crystal	space group	method	calculated band gap [eV]
tetragonal Sr3Mg	P4/mmm	r2SCAN	0.00